## hydrolytic scission of the Si–Si bond of the silicon model cluster Si(OH)3-SiH3 in water with F⁻ assistance, explicit solvation by 3 further H2O, 1 mol dm⁻³ etchant, by an associative mechanism
PBE0-D3(BJ)/SMD//B3LYP-D4 results
remark: this method missed its lab check; the change with temperature is unreliable
log10 of the Eyring rate per bond in s⁻¹ (80 °C, 1 mol/L of etchant): 0.6

## cleavage of the Si–C bond in Si(CH2SiH3)F2-CH2SiH3 (model cluster for SiC or SiCO) by aqueous F⁻, explicit solvation by 3 further H2O, 1 mol dm⁻³ etchant, by an associative mechanism
LC-ωPBE-D3(BJ)/SMD//B3LYP-D4 results
remark: this method missed its lab check; the change with temperature is unreliable; B3LYP-D4 and ωB97M-V disagree, so the saddle may be misplaced
log10 of the Eyring rate per bond in s⁻¹ (80 °C, 1 mol/L of etchant): -14.8

## the aqueous cleavage of the Si-N bond of Si(CH3)(OH)2-NHSiH3 (a cluster model of SiCN) by water, 3 further explicit waters, in pure water, associative path
DLPNO-CCSD(T)/CBS//B3LYP-D4 plus ωB97M-V/SMD solvation results
remark: this method missed its lab check; the change with temperature is unreliable; ωB97M-V's Si-N barriers are far below those from measured etch rates
log10 of the Eyring rate per bond in s⁻¹ (80 °C, in pure water): -4.9
log10 of the Eyring rate per bond in s⁻¹ (160 °C, in pure water): -3.4

## aqueous cleavage of the Ge-Si bond of Ge(OSiH3)(SiH3)2-SiH3 (a cluster model of SiGe under its native oxide) by HF, with 3 extra water molecules treated explicitly, 1 mol L⁻¹ etchant, direct pathway involving no adduct
ωB97M-V/C-PCM//B3LYP-D4 results
remark: this method missed its lab check; the change with temperature is unreliable; ωB97M-V's barriers for Ge and SiGe are far above those from measured etch rates
log10 of the Eyring rate per bond in s⁻¹ (80 °C, 1 mol/L of etchant): -12.9

## Si–C bond cleavage by aqueous HF2⁻ in the low-k organosilicate cluster model Si(CH3)3-CH3, with 3 extra water molecules treated explicitly, 1 mol L⁻¹ etchant, direct pathway involving no adduct
r2SCAN-D4/SMD//B3LYP-D4 results
remark: this method missed its lab check; the change with temperature is unreliable; B3LYP-D4 and ωB97M-V disagree, so the saddle may be misplaced
log10 of the Eyring rate per bond in s⁻¹ (80 °C, 1 mol/L of etchant): -13.3

## aqueous oxidation of the Si-Si bond of Si(OH)-Si across the dimer of a nine-atom cage cut from Si(100) and capped with H (a cluster model of silicon) by HO2⁻, explicit solvation by 3 extra waters, 1 molar etchant, oxidation in more than one elementary step
r2SCAN-D4/SMD//B3LYP-D4 results
remark: this method missed its lab check; the change with temperature is unreliable
log10 of the Eyring rate per bond in s⁻¹ (80 °C, 1 mol/L of etchant): 7.0

## Si-Si bond cleavage in Si(SiH3)2(OH)-SiH3 (a cluster model of silicon) by OH⁻ in aqueous solution, 1 further explicit water, etchant at 1 mol/L, associative path
PBE0-D3(BJ)/SMD//B3LYP-D4 results
remark: this method missed its lab check; the change with temperature is unreliable; with so few waters the separated reactants lie too high, so the etchant seems too reactive
log10 of the Eyring rate per bond in s⁻¹ (80 °C, 1 mol/L of etchant): 3.2

## Si-Si bond cleavage in Si(SiH3)2(OH)-SiH3 (a cluster model of silicon) by HF2⁻ in aqueous solution, no further explicit waters, etchant at 1 mol/L, associative path
LC-ωPBE-D3(BJ)/SMD//B3LYP-D4 results
remark: this method missed its lab check; the change with temperature is unreliable; with so few waters the separated reactants lie too high, so the etchant seems too reactive
log10 of the Eyring rate per bond in s⁻¹ (80 °C, 1 mol/L of etchant): -0.9

## aqueous cleavage of the Ti-N bond of Ti(OOH)(OH)2-NHTi(OH)3 (a cluster model of titanium nitride in peroxide) by HO2⁻ (keeping its O-O bond), 3 additional explicit water molecules, 1 M etchant, pathway in which the metal first binds the incoming group
r2SCAN-D4/SMD//B3LYP-D4 results
remark: this method missed its lab check; the change with temperature is unreliable; the metal has fewer neighbors than in many solids, so may react far more easily than its film; the metal may hold too few waters; ωB97M-V's barriers on metals are below measured ones; forms with a further bridge, which can be much lower, were left out
log10 of the Eyring rate per bond in s⁻¹ (80 °C, 1 mol/L of etchant): 9.2

## Si–H oxidation in Si(GeH3)3–H (SiGe cluster model) by H2O2(aq), explicit solvation by 3 extra waters, 1 molar etchant, oxidation in more than one elementary step
LC-ωPBE-D3(BJ)/SMD//B3LYP-D4 results
remark: this method missed its lab check; the change with temperature is unreliable
log10 of the Eyring rate per bond in s⁻¹ (80 °C, 1 mol/L of etchant): -13.4

## the aqueous oxidation of the In-P bond of In(OH)2(H2O)-PH2 (a cluster model of InP) by HO2⁻, 3 further explicit waters, etchant at 1 mol/L, multistep oxidation
LC-ωPBE-D3(BJ)/SMD//B3LYP-D4 results
remark: this method missed its lab check; the change with temperature is unreliable; B3LYP-D4 and ωB97M-V disagree, so the saddle may be misplaced; the metal has fewer neighbors than in many solids, so may react far more easily than its film; the metal may hold too few waters; ωB97M-V's barriers on metals are below measured ones
log10 of the Eyring rate per bond in s⁻¹ (80 °C, 1 mol/L of etchant): -6.3

## the aqueous cleavage of the Nb-N bond of NbO(OH)2-NHNbO(OH)2 (a cluster model of the oxidised surface of a nitride of Nb) by HF2⁻, 3 further explicit waters, etchant at 1 mol/L, a path on which the metal first binds the new group
PBE0-D3(BJ)/SMD//B3LYP-D4 results
remark: this method missed its lab check; the change with temperature is unreliable; the metal has fewer neighbors than in many solids, so may react far more easily than its film; the metal may hold too few waters; ωB97M-V's barriers on metals are below measured ones; forms with a further bridge, which can be much lower, were left out
log10 of the Eyring rate per bond in s⁻¹ (80 °C, 1 mol/L of etchant): 9.4

## aqueous cleavage of the Ga-O bond of Ga(OH)2(H2O)-OIn(OH)2(H2O) (a cluster model of an oxide of In, Ga, Zn or Sn, such as IGZO or ITO) by HF with H3O⁺, 1 M pre-complexed etchant, +3 explicit H2O, new metal-ligand bond forms first
LC-ωPBE-D3(BJ)/SMD//B3LYP-D4 results
remark: this method missed its lab check; the change with temperature is unreliable; the metal has fewer neighbors than in many solids, so may react far more easily than its film; the metal may hold too few waters; ωB97M-V's barriers on metals are below measured ones; forms with a further bridge, which can be much lower, were left out
log10 of the Eyring rate per bond in s⁻¹ (80 °C, 1 mol/L of preassociated etchant): 4.8

## the aqueous cleavage of the Sn-O bond of Sn(OH)3-OSn(OH)3 (a cluster model of SnO2) by HCl, 3 further explicit waters, etchant at 1 mol/L, its parts already together, a path on which the metal first binds the new group
r2SCAN-D4/SMD//B3LYP-D4 results
remark: this method missed its lab check; the change with temperature is unreliable; the metal has fewer neighbors than in many solids, so may react far more easily than its film; the metal may hold too few waters; ωB97M-V's barriers on metals are below measured ones; forms with a further bridge, which can be much lower, were left out
log10 of the Eyring rate per bond in s⁻¹ (80 °C, 1 mol/L of preassociated etchant): 5.8

## Si–H oxidation reaction between SiH2F-H and H2O2 in water, explicit solvation by 3 extra waters, 1 molar etchant, oxidation in more than one elementary step
ωB97M-V/C-PCM//B3LYP-D4 results
remark: this method missed its lab check; the change with temperature is unreliable
log10 of the Eyring rate per bond in s⁻¹ (80 °C, 1 mol/L of etchant): -3.4

## OH⁻ attack on the germanium model cluster GeH(GeH3)2-H in water with cleavage of the Ge–H bond, no further explicit waters, etchant at 1 mol/L, direct path with no adduct
r2SCAN-D4/SMD//B3LYP-D4 results
remark: this method missed its lab check; the change with temperature is unreliable; rough, as its top isn't a saddle; with so few waters the separated reactants lie too high, so the etchant seems too reactive; ωB97M-V's barriers for Ge and SiGe are far above those from measured etch rates
log10 of the Eyring rate per bond in s⁻¹ (80 °C, 1 mol/L of etchant): 0.7

## neutral aqueous hydrolysis of In(OH)2(H2O)–PH2 (a cluster mimicking InP) at the In–P bond, extra explicit H2O: 4, medium: pure water, reaction: hydrolysis
PBE0-D3(BJ)/SMD//B3LYP-D4 results
remark: this method missed its lab check; the change with temperature is unreliable; rough, as its top isn't a saddle; the metal has fewer neighbors than in many solids, so may react far more easily than its film; the metal may hold too few waters; ωB97M-V's barriers on metals are below measured ones
log10 of the Eyring rate per bond in s⁻¹ (80 °C, in pure water): -4.5
log10 of the Eyring rate per bond in s⁻¹ (160 °C, in pure water): -3.0

## Si–O bond cleavage in Si(OH)3-OAs(OH)2 (a cluster model of As-doped oxide) by aqueous HF, explicit solvation by 3 further H2O, 1 mol dm⁻³ etchant, by an associative mechanism
ωB97M-V/C-PCM//B3LYP-D4 results
remark: this method missed its lab check; the change with temperature is unreliable
log10 of the Eyring rate per bond in s⁻¹ (80 °C, 1 mol/L of etchant): 4.1

## the aqueous cleavage of the Sn-O bond of Sn(OH)3-OIn(OH)2(H2O) (a cluster model of an oxide of In, Ga, Zn or Sn, such as IGZO or ITO) by oxalic acid, 3 further explicit waters, etchant at 1 mol/L, a path on which the metal first binds the new group
r2SCAN-D4/SMD//B3LYP-D4 results
remark: this method missed its lab check; the change with temperature is unreliable; the metal has fewer neighbors than in many solids, so may react far more easily than its film; the metal may hold too few waters; ωB97M-V's barriers on metals are below measured ones; forms with a further bridge, which can be much lower, were left out
log10 of the Eyring rate per bond in s⁻¹ (80 °C, 1 mol/L of etchant): 2.9

## Si–H bond oxidation by peracetic acid (PAA) in water for the Si(GeH3)2F-H cluster model of SiGe, explicit solvation by 3 extra waters, 1 molar etchant, oxidation in more than one elementary step
r2SCAN-D4/SMD//B3LYP-D4 results
remark: this method missed its lab check; the change with temperature is unreliable
log10 of the Eyring rate per bond in s⁻¹ (80 °C, 1 mol/L of etchant): 4.6

## rupture of the Si–O bond of Si(OSiH3)2(OH)-OSiH3 (a molecular model of SiO2) on water attack assisted by 1,2-diaminoethane in aqueous medium, explicit solvation by 3 further H2O, 1 mol dm⁻³ etchant, by an associative mechanism
r2SCAN-D4/SMD//B3LYP-D4 results
remark: this method missed its lab check; the change with temperature is unreliable
log10 of the Eyring rate per bond in s⁻¹ (80 °C, 1 mol/L of etchant): 5.4

## two-HF pathway for Si–O cleavage in the Si(OH)2F-OSi(OH)3 model of SiO2 in aqueous solution, microsolvated by 3 additional H2O, c(preassociated etchant) = 1 mol/L, associative path
ωB97M-V/C-PCM//B3LYP-D4 results
remark: this method missed its lab check; the change with temperature is unreliable
log10 of the Eyring rate per bond in s⁻¹ (80 °C, 1 mol/L of preassociated etchant): 3.5

## HF2⁻-mediated Hf–O bond cleavage in the Hf(OH)3-OSi(OH)3 cluster model of hafnium silicate in aqueous solution, 3 additional explicit water molecules, 1 M etchant, pathway in which the metal first binds the incoming group
PBE0-D3(BJ)/SMD//B3LYP-D4 results
remark: this method missed its lab check; the change with temperature is unreliable; rough, as its top isn't a saddle; the metal has fewer neighbors than in many solids, so may react far more easily than its film; the metal may hold too few waters; ωB97M-V's barriers on metals are below measured ones; forms with a further bridge, which can be much lower, were left out
log10 of the Eyring rate per bond in s⁻¹ (80 °C, 1 mol/L of etchant): 4.9

## Si-N bond scission by aqueous HF in Si(NH2)2(OH)-N(SiH3)2 (a model cluster for Si3N4), explicit solvation by 3 further H2O, 1 mol dm⁻³ etchant, by an associative mechanism
PBE0-D3(BJ)/SMD//B3LYP-D4 results
remark: this method missed its lab check; the change with temperature is unreliable; probably overstates the barrier, as another protonated group would leave first; another path, with a much lower barrier, may be taken instead; ωB97M-V's Si-N barriers are far below those from measured etch rates
log10 of the Eyring rate per bond in s⁻¹ (80 °C, 1 mol/L of etchant): 2.5

## H3PO4-mediated Si–N bond scission in the SiBN model cluster Si(NH2)3-NHBH2 in water, explicit solvation by 3 further H2O, 1 mol dm⁻³ etchant, by an associative mechanism
ωB97M-V/C-PCM//B3LYP-D4 results
remark: this method missed its lab check; the change with temperature is unreliable; probably overstates the barrier, as another protonated group would leave first; ωB97M-V's Si-N barriers are far below those from measured etch rates
log10 of the Eyring rate per bond in s⁻¹ (80 °C, 1 mol/L of etchant): -3.8
log10 of the Eyring rate per bond in s⁻¹ (160 °C, 1 mol/L of etchant): -0.7

## Si-N bond scission by aqueous HF in Si(NH2)2F-NH2 (a model cluster for Si3N4), explicit solvation by 3 further H2O, 1 mol dm⁻³ etchant, by an associative mechanism
PBE0-D3(BJ)/SMD//B3LYP-D4 results
remark: this method missed its lab check; the change with temperature is unreliable; ωB97M-V's Si-N barriers are far below those from measured etch rates
log10 of the Eyring rate per bond in s⁻¹ (80 °C, 1 mol/L of etchant): 8.4

## neutral hydrolysis of the B-F bond of [B(OH)F2-F]⁻ in water, 3 further explicit waters, in pure water, dissociative path
r2SCAN-D4/SMD//B3LYP-D4 results
remark: this method missed its lab check; the change with temperature is unreliable; rough, as its top isn't a saddle
log10 of the Eyring rate per bond in s⁻¹ (80 °C, in pure water): -0.2
log10 of the Eyring rate per bond in s⁻¹ (160 °C, in pure water): 1.1

## the aqueous cleavage of the Si-N bond of Si(OH)2-NH in the ring Si(OH)2NH(SiH2NH)3 (a cluster model of silicon nitride) by HF with H3O⁺, 3 further explicit waters, etchant at 1 mol/L, its parts already together, associative path
ωB97M-V/C-PCM//B3LYP-D4 results
remark: this method missed its lab check; the change with temperature is unreliable; ωB97M-V's Si-N barriers are far below those from measured etch rates
log10 of the Eyring rate per bond in s⁻¹ (80 °C, 1 mol/L of preassociated etchant): 7.4

## aqueous cleavage of the Si-O bond of SiH-O at a corner of the cage Si4O6, whose other corners bear H (a cluster model of hydrogen silsesquioxane) by HF2⁻, explicit solvation by 3 further H2O, 1 mol dm⁻³ etchant, by an associative mechanism
r2SCAN-D4/SMD//B3LYP-D4 results
remark: this method missed its lab check; the change with temperature is unreliable; rough, as its top isn't a saddle
log10 of the Eyring rate per bond in s⁻¹ (80 °C, 1 mol/L of etchant): 6.9

## Zr–O bond cleavage in ZrF3-OZr(OH)3 (a cluster model of ZrO2) by OH⁻ in aqueous solution, explicit solvation by 3 extra waters, 1 molar etchant, hydrolytic mechanism
PBE0-D3(BJ)/SMD//B3LYP-D4 results
remark: this method missed its lab check; the change with temperature is unreliable; the metal has fewer neighbors than in many solids, so may react far more easily than its film; the metal may hold too few waters; ωB97M-V's barriers on metals are below measured ones; forms with a further bridge, which can be much lower, were left out
log10 of the Eyring rate per bond in s⁻¹ (80 °C, 1 mol/L of etchant): 4.6

## aqueous cleavage of the Si-Br bond of Si(SiH3)3-Br (a cluster model of silicon after a halogen's etch) by water (helped by NH4⁺), explicit solvation by 3 further H2O, 1 mol dm⁻³ etchant, by an associative mechanism
LC-ωPBE-D3(BJ)/SMD//B3LYP-D4 results
remark: this method missed its lab check; the change with temperature is unreliable
log10 of the Eyring rate per bond in s⁻¹ (80 °C, 1 mol/L of etchant): 5.7

## the aqueous cleavage of the Si-N bond of Si(OH)3-NHSiH3 (a cluster model of silicon nitride) by OH⁻ with N(CH3)4⁺, 3 further explicit waters, etchant at 1 mol/L, its parts already together, associative path
r2SCAN-D4/SMD//B3LYP-D4 results
remark: this method missed its lab check; the change with temperature is unreliable; ωB97M-V's Si-N barriers are far below those from measured etch rates
log10 of the Eyring rate per bond in s⁻¹ (80 °C, 1 mol/L of preassociated etchant): 4.4